Simulation summary

Compound & Symmetry & System & Theory & Remark & Result \\
\hline
BaPbSn$_2$O$_6$ & P4/mmm & - & DFT (r2SCAN) & - & electron effective mass 0.25 m0 \\
Y$_3$In$_3$AlGaN$_8$ & Cm & ε_[001] = +2.4%, uniaxial & DFT (LDA) & - & maximum first-shell Al–neighbour separation r$_{max}$ 2.662 angstrom; average transverse strain -0.580 % \\
Cd8Se3Te5 & Pm & Pm order with 46% unlike pairs & bond-order (force field) & - & mean atomic volume 31.5 Å³/atom \\
HfVO$_4$ & I-4m2 & input structure: Imm2 & DFT (LDA) & - & formation energy -3.29 eV atom⁻¹ \\
aluminum phosphide & P6$_3$/mmc & under 2 GPa pressure & rev-vdW-DF2 & - & mean atomic volume 22.7 Å³/atom \\
RuNi2Cu & R3m & - & PBE+D2 & doubtful: it includes the strain energy of another functional's geometry & formation energy 0.16 eV atom⁻¹ \\
yttrium nickelate & R3c & using the BiNiO$_3$ cell parameters & DFT (PBEsol) & - & magnetization M 0.13 μB per atom \\
LiPdGaH$_6$ & P-31c & - & PET-MAD-S 1.6 (machine-learned potential) & without LO-TO splitting & highest-frequency Γ mode without LO–TO splitting 1541 cm-1 \\
CsYV2O6 & P4/mmm & - & PET-OMat-S (machine-learned potential) & - & mean atomic volume 12.3 Å³/atom \\
AlBP$_2$ & P3m1 & - & DFT (r2SCAN) & - & a 3.508 angstrom; c 17.93 angstrom; volumetric mass density 2.599 g/cm3; ⟨d$_{NN}$⟩ 2.100 angstrom; minimum first-shell distance around B 1.982 angstrom; maximum first-shell B–neighbour separation r$_{max}$ 2.123 angstrom \\
Rb2KAlF6 & Fm-3m & - & TPSS & - & formation energy -3.18 eV atom⁻¹ \\
CoNi$_4$Si$_{10}$ & R-3m & ε_[0001] = -1%, uniaxial & DFT (PBEsol) & - & a 3.801 angstrom; c 45.99 angstrom; volumetric mass density 4.974 g/cm3; ⟨d$_{NN}$⟩ 2.296 angstrom; minimum first-shell distance around Si 2.251 angstrom; maximum first-shell Si–neighbour separation r$_{max}$ 2.680 angstrom \\